Relaxed structures from a DFT study of these cases:
- an O vacancy with added Cl near the interface of Al2O3 on cation-terminated In0.5Ga0.5As(001)
- an O vacancy near the interface of Al2O3 on cation-terminated In0.5Ga0.5As(001)

They can include metastable forms and reference structures, such as a clean host or a free molecule. Learned potentials proposed many of the starting structures, and made any amorphous part.

A periodic cell (Al58As48ClGa28H2In28O97, charge -1), relaxed in HSE06:
262
Lattice="11.849 0 0 0 11.7451 0 0.4268 0.5867 31.418" pbc="T T T"
In 6.513 5.61 0.045
In 0.489 0.079 0.108
Ga 9.071 3.097 0.068
O 7.878 10.597 0.104
Ga 2.667 3.279 0.235
In 11.418 6.602 0.304
In 6.141 0.052 0.434
Ga 8.961 9.268 0.83
Ga 2.93 9.171 0.874
As 4.39 4.716 1.525
As 10.255 4.681 1.646
As 7.644 1.798 1.659
As 1.689 1.667 1.841
As 1.55 7.474 1.84
As 7.535 7.459 1.753
As 10.547 10.758 1.888
As 4.456 10.629 2.016
In 0.057 3.222 3.136
In 5.941 3.265 3.099
Ga 9.033 0.366 3.235
Ga 3.116 6.082 3.199
Ga 8.903 6.069 3.248
In 6.023 8.965 3.309
In 0.092 9.117 3.341
Ga 3.032 0.349 3.409
As 1.698 4.642 4.642
As 7.652 10.548 4.642
As 4.483 1.802 4.734
As 10.331 1.838 4.721
As 7.536 4.637 4.7
As 4.355 7.592 4.739
As 10.315 7.569 4.686
As 1.698 10.556 4.801
In 0.117 6.136 6.142
In 6.06 0.258 6.162
In 11.914 0.324 6.189
Ga 3.059 3.232 6.179
Ga 8.948 3.239 6.199
In 6.001 6.147 6.193
Ga 3.046 9.09 6.245
Ga 8.981 9.082 6.155
As 1.687 1.777 7.645
As 10.348 4.699 7.631
As 7.599 7.645 7.634
As 4.44 10.571 7.649
As 10.333 10.56 7.626
As 7.614 1.75 7.655
As 4.413 4.685 7.656
As 1.667 7.613 7.658
Ga 3.06 0.303 9.115
Ga 8.985 0.283 9.122
In 6.027 3.231 9.136
In 11.937 3.238 9.136
Ga 3.059 6.161 9.118
Ga 8.988 6.178 9.101
In 6.012 9.104 9.143
In 11.914 9.097 9.123
As 4.441 1.758 10.584
As 10.351 1.752 10.588
As 1.682 4.731 10.58
As 7.616 4.738 10.58
As 4.433 7.601 10.588
As 10.339 7.617 10.594
As 1.667 10.58 10.556
As 7.608 10.581 10.585
Ga 3.084 3.274 12.016
Ga 8.994 3.264 12.043
Ga 3.024 9.082 11.999
Ga 8.934 9.07 12.048
In 6.06 0.329 12.093
In 11.937 0.282 12.088
In 6.06 6.2 12.131
In 11.971 6.196 12.105
As 1.73 1.808 13.446
As 4.436 10.505 13.412
As 7.628 1.855 13.539
As 4.42 4.724 13.531
As 10.375 4.703 13.528
As 10.288 10.528 13.481
As 1.685 7.704 13.565
As 7.611 7.693 13.63
Ga 3.11 12.016 14.799
Ga 8.962 0.28 14.941
In 11.998 3.231 14.981
Ga 9.041 6.174 15.046
Ga 3.138 6.275 15.026
In 11.813 9.085 15.044
In 5.991 3.284 15.064
In 5.895 9.134 15.104
As 10.498 1.58 16.343
As 1.628 10.717 16.262
As 4.53 1.53 16.362
As 1.763 4.728 16.407
As 7.666 4.711 16.501
As 7.381 10.862 16.451
As 10.337 7.628 16.638
As 4.55 7.511 16.653
Ga 2.799 8.979 17.507
Ga 3.046 2.969 17.586
Ga 9.133 3.084 17.669
Ga 8.391 9.083 17.748
In 0.452 0.541 18.029
In 0.266 6.136 18.06
In 7.221 6.779 18.121
O 1.45 7.868 18.238
In 6.079 0.596 18.457
O 8.11 1.846 18.641
O 1.601 2.233 18.613
H 10.141 3.83 18.601
O 4.339 3.359 18.877
O 2.611 9.985 19.143
O 8.506 10.225 19.357
O 4.081 0.768 19.553
O 3.465 5.886 19.637
Cl 9.296 6.282 19.647
Al 4.827 4.861 19.666
Al 1.193 8.73 19.736
O 0.707 4.799 19.768
O 6.138 6.066 19.788
O 5.57 10.368 19.822
O 11.37 9.398 19.874
O 11.517 11.862 19.921
Al 1.197 3.136 20.054
Al 10.117 10.689 20.125
Al 3.848 10.837 20.101
Al 8.296 1.731 20.369
Al 4.369 2.286 20.498
O 6.554 1.425 20.587
O 12.034 7.254 20.64
Al 7.115 10.024 20.587
O 11.528 2.603 20.817
O 5.391 3.788 21.008
Al 3.187 6.812 21.008
O 2.429 8.356 21.011
O 9.461 0.579 21.121
O 2.709 3.126 21.113
Al 0.486 5.697 21.24
O 8.652 3.268 21.301
Al 6.265 6.827 21.379
O 7.178 8.375 21.361
Al 10.976 8.468 21.425
Al 11.429 0.916 21.595
O 9.574 9.725 21.586
O 3.147 10.721 21.831
Al 10.374 3.413 21.901
Al 6.943 3.805 21.863
O 4.614 6.939 22.037
O 7.271 11.147 21.982
O 4.435 1.259 22.084
O 2.126 5.746 22.075
O 11.018 5.028 22.246
Al 6.15 0.823 22.316
O 1.281 1.043 22.315
O 7.005 5.522 22.372
O 0.387 9.143 22.536
Al 2.207 9.3 22.505
Al 2.851 4.146 22.562
O 9.925 7.489 22.558
Al 8.495 8.572 22.638
Al 2.946 0.53 22.709
Al 9.059 11.3 22.762
O 6.742 2.497 23.006
O 10.945 11.484 22.988
O 10.964 2.368 23.221
O 4.185 4.723 23.55
Al 10.298 6.091 23.53
O 1.485 3.773 23.659
Al 3.819 6.571 23.728
O 2.921 8.126 23.679
Al 0.997 2.057 23.775
O 8.86 1.01 23.854
O 7.598 7.673 23.948
O 8.696 9.897 23.855
Al 11.856 10.27 23.856
Al 7.305 5.972 24.068
O 1.803 10.329 24.164
O 2.797 1.382 24.28
O 8.98 5.175 24.25
O 6.185 12.155 24.251
Al 7.363 1.694 24.414
O 11.757 6.401 24.498
Al 1.138 5.136 24.787
O 5.245 6.732 24.766
Al 10.268 1.627 24.854
Al 2.416 8.977 25.142
O 12.057 1.391 25.188
Al 4.986 4.736 25.205
O 6.773 4.712 25.174
O 2.676 5.841 25.222
Al 8.189 8.903 25.207
O 11.07 9.563 25.274
O 6.353 9.528 25.425
O 9.501 7.556 25.613
Al 8.53 4.091 25.694
Al 3.689 1.503 25.82
O 10.236 3.321 25.791
Al 11.414 7.789 25.77
Al 6.073 11.239 25.766
O 7.856 2.441 25.88
O 4.572 3.09 25.918
Al 5.403 8.127 25.9
O 1.01 4.304 26.341
O 1.273 8.279 26.262
O 3.745 8.715 26.258
O 9.743 12.213 26.252
O 4.578 11.844 26.445
Al 10.29 10.491 26.712
Al 0.732 1.029 26.8
O 8.605 9.673 26.773
O 4.517 5.375 26.924
Al 2.622 5.075 27.023
O 2.385 1.483 27.063
Al 11.398 3.636 27.107
O 11.148 6.542 27.094
Al 9.387 6.619 27.093
O 6.566 7.448 27.098
O 12.093 11.17 27.094
O 8.676 5.031 27.227
O 6.938 12.025 27.158
Al 8.441 1.267 27.31
Al 2.62 8.062 27.631
Al 4.84 3.67 27.701
O 11.549 2.029 27.86
O 1.932 6.415 27.996
Al 7.639 8.805 28.088
O 3.093 3.78 28.195
Al 5.578 6.33 28.156
O 10.854 9.406 28.209
Al 5.437 12.118 28.309
O 4.907 2.086 28.405
O 8.597 2.661 28.426
O 6.216 4.622 28.488
Al 12.124 6.165 28.479
O 8.869 7.427 28.509
O 4.164 7.542 28.468
O 6.09 9.675 28.497
Al 0.395 10.363 28.618
Al 3.077 1.927 28.708
Al 7.944 4.22 28.707
O 11.732 4.457 28.703
O 1.989 9.503 28.708
O 9.257 12.069 28.808
O 3.733 11.877 29.08
Al 10.667 1.281 29.241
Al 10.016 8.45 29.472
Al 5.208 8.546 29.469
O 8.483 9.501 29.532
O 11.466 7.161 29.705
O 6.198 7.097 29.771
Al 3.059 10.471 29.762
Al 8.082 11.161 29.761
O 11.794 11.687 29.753
O 6.529 12.037 29.801
O 1.714 2.074 29.88
Al 0.635 3.48 30.015
O 8.299 4.72 30.423
O 10.872 2.615 30.529
O 4.197 9.381 30.604
H 4.131 3.213 30.677
O 1.491 4.589 31.052
O 10.463 8.787 31.191
O 2.191 10.797 31.249

A periodic cell (Al58As48ClGa28H2In28O97, charge -1), relaxed in HSE06:
262
Lattice="11.849 0 0 0 11.7451 0 0.4268 0.5867 31.418" pbc="T T T"
In 6.523 5.605 0.046
In 0.467 0.098 0.076
Ga 9.091 3.111 0.087
O 7.868 10.588 0.092
Ga 2.661 3.288 0.231
In 11.431 6.599 0.297
In 6.147 0.057 0.43
Ga 8.963 9.268 0.816
Ga 2.921 9.186 0.86
As 4.387 4.722 1.523
As 7.643 1.804 1.66
As 10.259 4.696 1.658
As 7.533 7.463 1.747
As 1.673 1.669 1.827
As 1.55 7.486 1.834
As 10.539 10.767 1.877
As 4.449 10.64 2.007
In 0.052 3.222 3.136
In 5.932 3.266 3.093
Ga 9.024 0.366 3.23
Ga 3.112 6.091 3.192
Ga 8.894 6.077 3.247
In 6.012 8.967 3.294
In 0.08 9.124 3.327
Ga 3.017 0.354 3.394
As 1.688 4.65 4.636
As 7.637 10.55 4.633
As 4.465 1.808 4.723
As 10.317 1.842 4.718
As 7.522 4.641 4.695
As 4.345 7.6 4.734
As 10.302 7.58 4.679
As 1.684 10.563 4.791
In 6.039 0.26 6.145
In 0.099 6.142 6.129
Ga 8.963 9.086 6.148
In 11.897 0.326 6.181
Ga 3.043 3.236 6.17
Ga 8.929 3.241 6.191
In 5.984 6.149 6.185
Ga 3.028 9.095 6.234
As 1.668 1.783 7.637
As 7.586 1.752 7.643
As 4.392 4.69 7.65
As 10.325 4.709 7.618
As 1.644 7.62 7.648
As 7.58 7.648 7.627
As 4.418 10.579 7.638
As 10.312 10.564 7.62
Ga 3.036 0.307 9.105
Ga 8.956 0.286 9.108
In 5.998 3.229 9.125
In 11.915 3.251 9.117
Ga 3.029 6.163 9.106
Ga 8.963 6.178 9.094
In 5.987 9.107 9.125
In 11.888 9.098 9.113
As 1.639 10.586 10.544
As 4.404 1.767 10.582
As 10.316 1.772 10.561
As 1.65 4.739 10.576
As 7.586 4.733 10.571
As 4.401 7.609 10.567
As 10.317 7.615 10.589
As 7.579 10.58 10.574
In 11.904 0.31 12.047
Ga 3.037 3.274 12.019
Ga 8.967 3.267 12.037
Ga 2.991 9.08 11.984
Ga 8.902 9.064 12.035
In 6.03 0.333 12.074
In 6.01 6.192 12.101
In 11.94 6.196 12.112
As 4.388 10.524 13.387
As 10.259 10.558 13.43
As 1.656 1.83 13.453
As 7.599 1.853 13.527
As 4.374 4.731 13.528
As 10.342 4.702 13.539
As 1.66 7.709 13.567
As 7.577 7.656 13.597
Ga 3.049 0.286 14.771
Ga 8.937 12.017 14.919
In 11.946 3.25 15.034
In 5.982 3.31 15.036
Ga 3.063 6.235 15.042
In 5.863 9.116 15.017
In 11.782 9.136 14.991
Ga 9.012 6.168 15.06
As 4.46 1.578 16.294
As 1.6 10.727 16.257
As 10.435 1.568 16.387
As 7.386 10.761 16.381
As 7.628 4.69 16.54
As 1.679 4.762 16.492
As 4.508 7.538 16.606
As 10.326 7.679 16.561
Ga 2.768 8.994 17.517
Ga 3.047 3.009 17.62
Ga 8.919 2.906 17.734
Ga 8.444 9.031 17.731
In 0.447 0.546 18.049
In 6.974 6.853 17.995
In 6.009 0.48 18.218
In 11.981 6.19 18.164
O 1.422 7.889 18.247
O 1.63 2.209 18.637
O 7.847 1.609 18.681
O 4.376 3.384 18.89
H 9.743 3.393 18.965
O 2.646 10.015 19.14
O 8.544 10.177 19.329
Cl 9.64 6.077 19.373
O 4.256 0.771 19.56
O 3.51 5.99 19.597
Al 4.813 4.897 19.692
O 0.783 4.786 19.798
O 6.201 6.036 19.777
Al 1.215 8.736 19.76
O 5.608 10.329 19.76
O 11.382 9.385 19.882
O 11.538 11.849 19.942
Al 1.226 3.118 20.084
Al 10.13 10.685 20.125
Al 3.909 10.838 20.106
Al 8.283 1.759 20.404
Al 4.452 2.308 20.53
Al 7.141 10.025 20.561
O 12.093 7.261 20.684
O 11.549 2.596 20.822
O 6.584 1.874 20.9
Al 3.24 6.847 21.017
O 2.47 8.386 21.016
O 9.465 0.584 21.105
O 2.721 3.083 21.126
O 5.214 3.92 21.138
Al 0.563 5.691 21.26
O 7.214 8.365 21.333
O 8.694 3.268 21.36
Al 6.308 6.79 21.386
Al 11.011 8.481 21.441
Al 11.437 0.926 21.614
O 9.583 9.738 21.59
Al 6.871 3.667 21.85
O 3.186 10.736 21.824
Al 10.401 3.427 21.908
O 7.247 11.245 21.898
O 4.663 6.953 22.047
O 4.448 1.26 22.111
O 2.211 5.75 22.075
O 1.29 1.021 22.339
O 11.082 5.031 22.251
O 7.047 5.46 22.337
Al 6.163 0.921 22.437
Al 2.948 4.137 22.548
O 9.94 7.481 22.524
O 0.411 9.183 22.536
Al 2.237 9.324 22.51
Al 8.51 8.57 22.624
Al 2.961 0.53 22.726
Al 9.045 11.331 22.758
O 10.926 11.503 23.012
O 11.002 2.368 23.218
O 6.67 2.618 23.241
Al 10.349 6.096 23.511
O 1.542 3.787 23.643
O 4.212 4.742 23.605
Al 3.834 6.578 23.746
O 2.94 8.142 23.68
Al 1.034 2.077 23.779
O 8.648 9.913 23.829
O 8.846 1.055 23.857
O 7.622 7.647 23.919
Al 11.879 10.305 23.862
Al 7.397 5.927 24.009
O 9.051 5.165 24.238
O 1.832 10.354 24.161
O 2.827 1.396 24.29
O 6.23 12.145 24.285
Al 7.372 1.719 24.522
O 11.795 6.423 24.484
Al 10.301 1.624 24.834
Al 1.172 5.143 24.776
O 5.234 6.75 24.8
Al 2.438 8.995 25.142
O 12.088 1.393 25.185
Al 5.056 4.763 25.219
O 6.844 4.771 25.21
O 2.68 5.876 25.246
Al 8.189 8.895 25.193
O 11.077 9.575 25.259
O 6.364 9.516 25.431
O 9.516 7.56 25.599
Al 8.573 4.104 25.697
Al 3.717 1.524 25.829
O 10.261 3.312 25.77
Al 11.438 7.803 25.758
Al 6.09 11.222 25.792
O 4.628 3.099 25.929
Al 5.406 8.126 25.922
O 7.872 2.471 25.982
O 9.756 12.216 26.236
O 1.027 4.311 26.331
O 1.287 8.304 26.257
O 3.757 8.752 26.269
O 4.6 11.857 26.458
Al 10.299 10.496 26.709
Al 0.749 1.04 26.805
O 8.616 9.671 26.76
O 4.552 5.381 26.94
Al 2.645 5.095 27.018
O 2.404 1.499 27.065
Al 11.413 3.645 27.093
Al 9.415 6.624 27.082
O 11.175 6.563 27.081
O 6.589 7.457 27.113
O 12.104 11.181 27.087
O 8.753 5.014 27.243
O 6.956 12.031 27.168
Al 8.474 1.259 27.327
Al 2.628 8.083 27.63
Al 4.872 3.678 27.703
O 11.561 2.044 27.855
O 1.95 6.432 27.998
Al 7.659 8.797 28.081
O 3.117 3.796 28.189
Al 5.612 6.327 28.162
O 10.862 9.419 28.211
Al 5.441 12.134 28.311
O 4.923 2.101 28.421
O 8.752 2.643 28.49
O 6.28 4.609 28.474
Al 12.142 6.176 28.469
O 8.891 7.423 28.5
O 4.184 7.556 28.455
O 6.118 9.683 28.509
Al 0.388 10.397 28.625
Al 3.09 1.95 28.709
Al 8.013 4.202 28.713
O 11.746 4.469 28.691
O 1.985 9.523 28.707
O 9.251 12.03 28.786
O 3.741 11.893 29.081
Al 10.598 1.35 29.217
Al 10.033 8.448 29.468
Al 5.219 8.552 29.467
O 8.492 9.482 29.538
O 11.476 7.162 29.701
Al 8.068 11.138 29.747
O 11.761 11.738 29.737
O 6.198 7.093 29.78
Al 3.061 10.485 29.754
O 6.534 12.05 29.799
O 1.729 2.099 29.88
Al 0.641 3.496 30.007
O 8.32 4.72 30.433
O 10.884 2.641 30.544
O 4.198 9.392 30.596
H 4.136 3.229 30.679
O 1.491 4.61 31.048
O 10.475 8.786 31.19
O 2.181 10.813 31.236

A periodic cell (Al58As48Ga28H2In28O98), relaxed in r2SCAN:
262
Lattice="11.849 0 0 0 11.7451 0 0.4268 0.5867 31.418" pbc="T T T"
In 6.541 5.611 0.04
In 0.48 0.091 0.099
Ga 9.086 3.098 0.082
O 7.893 10.61 0.11
Ga 2.671 3.3 0.245
In 11.433 6.599 0.304
In 6.136 0.062 0.425
Ga 8.975 9.277 0.841
Ga 2.926 9.18 0.89
As 4.371 4.752 1.516
As 7.633 1.813 1.656
As 10.239 4.698 1.653
As 7.527 7.483 1.747
As 1.676 1.684 1.839
As 1.544 7.488 1.849
As 10.536 10.784 1.894
As 4.436 10.657 2.016
In 11.887 3.234 3.138
In 5.911 3.282 3.087
Ga 9.01 0.381 3.235
Ga 3.095 6.098 3.207
Ga 8.875 6.088 3.247
In 6 8.981 3.302
In 0.07 9.131 3.342
Ga 3.006 0.369 3.409
As 1.669 4.663 4.649
As 7.623 10.57 4.643
As 4.444 1.83 4.735
As 10.293 1.862 4.724
As 7.502 4.659 4.696
As 4.319 7.619 4.742
As 10.273 7.596 4.688
As 1.67 10.58 4.803
In 11.92 6.159 6.138
In 6.016 0.276 6.156
In 11.875 0.344 6.188
Ga 3.02 3.253 6.182
Ga 8.904 3.262 6.191
In 5.959 6.165 6.189
Ga 3.004 9.114 6.244
Ga 8.938 9.106 6.158
As 7.565 1.779 7.65
As 10.285 4.729 7.631
As 7.546 7.674 7.639
As 10.281 10.59 7.633
As 1.642 1.804 7.653
As 4.36 4.713 7.664
As 1.616 7.643 7.656
As 4.381 10.603 7.653
Ga 3.003 0.331 9.119
Ga 8.927 0.318 9.112
In 5.969 3.247 9.134
In 11.879 3.271 9.127
Ga 2.993 6.188 9.11
Ga 8.922 6.204 9.095
In 5.939 9.123 9.141
In 11.86 9.123 9.124
As 4.375 1.788 10.601
As 10.272 1.804 10.589
As 1.624 4.759 10.583
As 7.542 4.77 10.588
As 4.332 7.638 10.595
As 10.276 7.633 10.592
As 1.603 10.617 10.569
As 7.543 10.614 10.569
Ga 3.01 3.302 12.023
Ga 8.931 3.323 12.046
Ga 2.934 9.117 12.023
Ga 8.857 9.093 12.003
In 5.997 0.347 12.092
In 11.871 0.347 12.073
In 5.933 6.202 12.116
In 11.906 6.216 12.107
As 4.369 10.528 13.427
As 10.178 10.587 13.425
As 1.649 1.861 13.468
As 7.551 1.916 13.544
As 10.317 4.736 13.565
As 4.276 4.782 13.575
As 1.586 7.73 13.604
As 7.492 7.73 13.571
Ga 3.032 0.304 14.778
Ga 8.894 0.335 14.901
In 5.811 3.256 15.041
Ga 8.912 6.258 14.959
In 11.712 9.195 14.99
In 11.958 3.287 15.063
Ga 2.991 6.307 15.134
In 5.755 9.056 15.109
As 1.618 10.683 16.248
As 10.568 1.431 16.339
As 4.397 1.546 16.394
As 7.697 4.6 16.394
As 7.224 10.922 16.394
As 1.556 4.859 16.59
As 10.177 7.717 16.598
As 4.514 7.438 16.729
Ga 9.149 2.898 17.543
Ga 2.748 8.906 17.482
Ga 8.71 9.485 17.527
Ga 2.982 3.082 17.603
In 0.594 0.457 18.115
O 1.367 7.849 18.239
In 11.782 6.23 18.4
In 6.03 0.629 18.47
O 8.066 1.806 18.614
H 9.937 3.804 18.575
In 8.23 5.766 18.617
O 1.615 2.228 18.653
O 4.368 3.367 18.858
O 2.584 9.996 19.118
O 8.571 10.21 19.288
O 9.926 6.299 19.451
O 4.074 0.761 19.567
Al 4.983 4.852 19.607
O 3.697 5.967 19.597
Al 1.23 8.742 19.736
O 6.447 5.944 19.779
O 11.378 9.366 19.848
O 5.582 10.346 19.794
O 0.808 4.79 19.877
O 11.589 11.833 19.984
Al 1.217 3.116 20.105
Al 10.169 10.691 20.143
Al 3.851 10.813 20.09
Al 8.301 1.725 20.351
Al 4.374 2.292 20.507
Al 7.135 10.01 20.549
O 6.565 1.407 20.591
O 12.099 7.236 20.668
O 11.516 2.595 20.801
O 5.434 3.782 20.993
Al 3.281 6.821 20.981
O 2.486 8.352 20.993
O 9.469 0.568 21.092
O 2.752 3.113 21.128
O 8.662 3.291 21.259
Al 0.562 5.694 21.332
O 7.257 8.347 21.284
Al 6.34 6.806 21.361
Al 10.995 8.443 21.41
Al 11.449 0.932 21.633
O 9.593 9.719 21.566
O 3.165 10.714 21.82
Al 10.391 3.424 21.901
Al 6.959 3.801 21.893
O 4.701 6.949 22.02
O 7.286 11.116 21.956
O 4.455 1.256 22.09
O 2.24 5.763 22.086
Al 6.164 0.801 22.322
O 1.308 1.054 22.317
O 11.046 5.027 22.277
O 7.052 5.514 22.385
O 9.928 7.463 22.514
O 0.408 9.136 22.517
Al 2.237 9.287 22.499
Al 2.911 4.131 22.575
Al 8.52 8.572 22.624
Al 2.968 0.519 22.715
Al 9.073 11.295 22.76
O 6.762 2.484 23.012
O 10.957 11.474 22.986
O 10.982 2.347 23.201
O 4.252 4.702 23.545
Al 10.302 6.099 23.549
O 1.508 3.784 23.639
Al 3.857 6.558 23.713
O 2.966 8.123 23.672
O 8.87 1.01 23.838
Al 1.041 2.059 23.791
O 8.722 9.894 23.845
O 7.615 7.678 23.916
Al 11.878 10.262 23.852
Al 7.293 5.983 24.092
O 1.829 10.325 24.152
O 6.202 12.13 24.236
O 2.818 1.388 24.282
O 8.987 5.173 24.253
Al 7.372 1.679 24.427
O 11.79 6.414 24.482
O 5.293 6.718 24.75
Al 10.288 1.613 24.848
Al 1.162 5.138 24.79
Al 2.45 8.975 25.141
O 12.08 1.378 25.183
Al 5.011 4.709 25.216
O 6.794 4.694 25.186
O 2.712 5.83 25.206
Al 8.204 8.898 25.197
O 11.086 9.554 25.264
O 6.371 9.509 25.404
O 9.518 7.539 25.587
Al 8.547 4.079 25.689
Al 3.705 1.485 25.83
O 10.256 3.309 25.768
Al 11.442 7.789 25.769
Al 6.079 11.215 25.758
O 7.867 2.429 25.893
O 4.599 3.066 25.921
Al 5.424 8.114 25.896
O 9.754 12.197 26.234
O 1.033 4.289 26.333
O 1.299 8.276 26.254
O 3.772 8.698 26.263
O 4.576 11.807 26.431
Al 10.301 10.48 26.713
Al 0.745 1.014 26.805
O 8.615 9.658 26.767
O 4.54 5.361 26.924
Al 2.646 5.06 27.032
O 2.397 1.477 27.066
Al 11.41 3.626 27.099
O 11.17 6.535 27.083
Al 9.406 6.607 27.082
O 6.586 7.431 27.089
O 12.109 11.152 27.09
O 6.945 12.007 27.142
O 8.709 5.011 27.224
Al 8.452 1.243 27.308
Al 2.636 8.052 27.639
Al 4.87 3.648 27.713
O 11.551 2.017 27.851
O 1.944 6.403 27.991
Al 7.642 8.79 28.085
O 3.118 3.767 28.203
Al 5.599 6.318 28.161
O 10.857 9.392 28.208
Al 5.445 12.075 28.308
O 4.926 2.055 28.399
O 8.651 2.638 28.435
O 6.247 4.604 28.49
Al 12.135 6.158 28.481
O 8.882 7.416 28.496
O 4.178 7.524 28.48
O 6.076 9.672 28.47
Al 0.398 10.353 28.626
Al 3.091 1.912 28.717
Al 7.981 4.202 28.708
O 11.741 4.448 28.695
O 1.993 9.483 28.715
O 9.265 12.032 28.786
O 3.733 11.86 29.083
Al 10.649 1.288 29.235
Al 10.017 8.439 29.476
Al 5.215 8.544 29.477
O 8.471 9.48 29.541
O 11.463 7.153 29.702
O 11.786 11.688 29.746
O 6.233 7.106 29.758
Al 3.056 10.457 29.774
Al 8.098 11.146 29.77
O 6.539 12.013 29.792
O 1.721 2.075 29.88
Al 0.641 3.482 30.017
O 8.33 4.719 30.417
O 10.884 2.611 30.536
O 4.206 9.377 30.619
H 4.128 3.218 30.693
O 1.493 4.609 31.044
O 10.474 8.799 31.192
O 2.176 10.789 31.254
